{"formula": "Co2Mn", "sg": "P-3m1, trigonal", "xc": "DFT-LDA", "remark": "doubtful: it includes the strain energy of another functional's geometry", "energy of formation [eV/atom]": 0.00}
{"formula": "ZrNb2", "sg": "Fmmm", "xc": "PET-OMAD-S (machine-learned potential)", "energy of formation [eV/atom]": 0.06}
{"formula": "GaIn2AlO6", "sg": "R3, rhombohedral", "xc": "PBE+D3(BJ)", "remark": "doubtful: it includes the strain energy of another functional's geometry", "energy of formation [eV/atom]": -1.99}
{"formula": "Ag3Ca3As2P", "sg": "P-62m, hexagonal", "xc": "SevenNet-0 (machine-learned potential)", "energy of formation [eV/atom]": -0.76}
{"formula": "Fe2BiMnO6", "sg": "R3, rhombohedral", "xc": "GGA-PBEsol", "remark": "not the ground state", "energy of formation [eV/atom]": -1.22}
{"formula": "Bi2MnSe2Te2", "sg": "R3m, rhombohedral", "case": "2D form, 1L", "xc": "DFT-LDA", "remark": "doubtful: it includes the strain energy of another functional's geometry", "energy of formation [eV/atom]": -0.17}
{"formula": "PbSrGeO4", "sg": "P212121, orthorhombic", "xc": "SevenNet-l3i5 (machine-learned potential)", "energy of formation [eV/atom]": -1.99}
{"formula": "B19 IrW", "xc": "PET-OMAD-S (machine-learned potential)", "energy of formation [eV/atom]": -0.31}
{"formula": "VRuZr", "sg": "P-62m, hexagonal", "xc": "vdW-DF-C09", "remark": "doubtful: it includes the strain energy of another functional's geometry", "energy of formation [eV/atom]": -0.15}
{"formula": "Ru2B3", "sg": "P63/mmc", "xc": "r2SCAN+D3(BJ)-ATM", "energy of formation [eV/atom]": -0.36}
{"formula": "GaCuI4", "sg": "C2/m, monoclinic", "xc": "PET-OMAD-S (machine-learned potential)", "remark": "doubtful: it includes the strain energy of another functional's geometry", "energy of formation [eV/atom]": -0.40}
{"formula": "InAlSe3", "sg": "R32", "xc": "GGA-PBEsol", "energy of formation [eV/atom]": -0.63}
{"formula": "Cr3Ag2SeS5Te", "sg": "P3, trigonal", "xc": "rev-vdW-DF2", "remark": "doubtful: it includes the strain energy of another functional's geometry", "energy of formation [eV/atom]": -0.49}
{"formula": "In2AlSc3Y2N8", "sg": "Pmm2, orthorhombic", "xc": "GGA-PBEsol", "remark": "doubtful: it includes the strain energy of another functional's geometry", "energy of formation [eV/atom]": -1.28}
{"formula": "SnMg2PBr3", "sg": "P4/mmm, tetragonal", "xc": "MACE-MPA-0 (machine-learned potential)", "energy of formation [eV/atom]": -0.87}
{"formula": "MoSeS", "sg": "C2/m", "xc": "PET-OMat-S+D3(BJ) (machine-learned potential)", "energy of formation [eV/atom]": -0.85}
{"formula": "delafossite LaCuO2", "sg": "R-3m", "xc": "WC", "remark": "doubtful: it includes the strain energy of another functional's geometry", "energy of formation [eV/atom]": -2.29}
{"formula": "NiCoFe", "sg": "P3m1, trigonal", "xc": "GGA-PBEsol", "energy of formation [eV/atom]": 0.04}
{"formula": "ZnCd3Se2Te2", "sg": "Cmm2, orthorhombic", "xc": "GGA-PBE", "energy of formation [eV/atom]": -0.54}
{"formula": "ilmenite-type NaNbO3", "sg": "R-3", "xc": "GGA-PBE", "remark": "doubtful: it includes the strain energy of another functional's geometry", "energy of formation [eV/atom]": -2.48, "measured": "NaNbO3 (Pbcm): formation enthalpy -1315.9 kJ/mol, or -2.7277 eV/atom (298 K)"}
{"formula": "Pb2ZrTiO6", "sg": "P4mm", "xc": "GGA-PBE", "energy of formation [eV/atom]": -2.39}
{"formula": "Zr3CP", "sg": "R3c", "xc": "GGA-PBE", "energy of formation [eV/atom]": -0.83}
{"formula": "CoNiB2", "sg": "P21/m, monoclinic", "xc": "r²SCAN", "energy of formation [eV/atom]": -0.28}
{"formula": "Sc6AlInN8", "sg": "Pmm2", "xc": "GGA-PBEsol", "energy of formation [eV/atom]": -1.66}
{"formula": "GaInO3", "sg": "R32, rhombohedral", "xc": "GGA-PBE", "remark": "doubtful: it includes the strain energy of another functional's geometry", "energy of formation [eV/atom]": -1.63}
{"formula": "TiHfSr2O6", "sg": "I4/m, tetragonal", "xc": "GGA-PBE", "energy of formation [eV/atom]": -3.25}
{"formula": "L12 Fe3Ga", "sg": "Pm-3m", "xc": "GGA-PBE", "energy of formation [eV/atom]": -0.13}
{"formula": "SnPbCs2Br4Cl2", "sg": "I4/mmm, tetragonal", "xc": "GGA-PBEsol", "energy of formation [eV/atom]": -1.43}
{"formula": "AlScTl2F8", "sg": "I4/mmm, tetragonal", "xc": "GGA-PBEsol", "energy of formation [eV/atom]": -3.14}
{"formula": "ZnMgGeSiO6", "sg": "R3, rhombohedral", "xc": "GGA-PBE", "energy of formation [eV/atom]": -2.13}
{"formula": "Zn2Hg7CdTe10", "sg": "P1, triclinic", "xc": "PET-OMAD-S (machine-learned potential)", "energy of formation [eV/atom]": -0.21}
{"formula": "V2CrTiO8", "sg": "C2/m, monoclinic", "xc": "DFT-LDA", "remark": "doubtful", "energy of formation [eV/atom]": -2.76}